PtRh (R-3m) by LDA => electronic density of states near the Fermi level (within about 0.2 eV) 1.710 states/eV per atom, average electron speed at the Fermi level 4.258 10⁵ m/s
cubic LaZn intermetallic (Pm-3m), under 2 GPa by PBEsol => electronic density of states near the Fermi level (within about 0.2 eV) 0.976 states/eV per atom, average electron speed at the Fermi level 4.485 10⁵ m/s, G_Hill 27.87 GPa, VRH Young's modulus 72.57 GPa, C11 80.18 GPa, C12 51.43 GPa
hexagonal CaPt5 intermetallic (P6/mmm) by revPBE => electronic density of states near the Fermi level (within about 0.2 eV) 0.632 states/eV per atom
rhombohedral La2C (lanthanum carbide) (R-3m) by LDA (VWN) => electronic density of states near the Fermi level (within about 0.2 eV) 0.707 states/eV per atom, average electron speed at the Fermi level 3.991 10⁵ m/s
alpha-Sn, (111) biaxial strain, ε = -1.2% by WC+SOC => electronic density of states near the Fermi level (within about 0.2 eV) 0.077 states/eV per atom
Ta2RhCu (I4/mmm) by LDA => electronic density of states near the Fermi level (within about 0.2 eV) 0.807 states/eV per atom, average electron speed at the Fermi level 4.545 10⁵ m/s
delta-TiN, under 4.5 GPa by PW91 => electronic density of states near the Fermi level (within about 0.2 eV) 0.422 states/eV per atom, average electron speed at the Fermi level 7.018 10⁵ m/s, intraband plasma frequency ωp (isotropic average) 7.726 eV, direction-averaged resistivity scaling figure of merit (ρ0λ) 5.998 10⁻¹⁶ Ω m²; vs measured: TiN (Fm-3m) at ambient pressure: plasma energy 7 eV
rock-salt ScAs by r²SCAN => electronic density of states near the Fermi level (within about 0.2 eV) 0.107 states/eV per atom
body-centered cubic V by r²SCAN => electronic density of states near the Fermi level (within about 0.2 eV) 1.663 states/eV per atom, average electron speed at the Fermi level 4.140 10⁵ m/s, intraband plasma frequency ωp (isotropic average) 8.212 eV, direction-averaged resistivity scaling figure of merit (ρ0λ) 3.521 10⁻¹⁶ Ω m²; vs measured: plasma energy 5.29 eV (from infrared Drude fit, optical)
LiZnSb (P4/nmm) by PBEsol => electronic density of states near the Fermi level (within about 0.2 eV) 0.075 states/eV per atom, intraband plasma frequency ωp (isotropic average) 1.607 eV, bare in-plane plasma frequency ωp,ab 1.885 eV, intraband plasma energy for polarisation parallel to the c axis 0.800 eV, direction-averaged resistivity scaling figure of merit (ρ0λ) 101.1 10⁻¹⁶ Ω m², bulk resistivity × MFP, basal plane 77.88 10⁻¹⁶ Ω m²
rhombohedral Sc2C (scandium carbide) (R-3m), in the Y2C lattice by r²SCAN => electronic density of states near the Fermi level (within about 0.2 eV) 1.156 states/eV per atom, average electron speed at the Fermi level 1.959 10⁵ m/s, intraband plasma frequency ωp (isotropic average) 2.566 eV, bare in-plane plasma frequency ωp,ab 3.059 eV, intraband plasma energy for polarisation parallel to the c axis 1.022 eV, direction-averaged resistivity scaling figure of merit (ρ0λ) 17.21 10⁻¹⁶ Ω m²
cubic Li3Au intermetallic (Fm-3m), +3% [001] uniaxial strain by SCAN => electronic density of states near the Fermi level (within about 0.2 eV) 0.292 states/eV per atom, average electron speed at the Fermi level 7.902 10⁵ m/s, ΔE vs. the undeformed cell 0.396 meV per atom, σ_uniaxial (tensile > 0) 0.143 GPa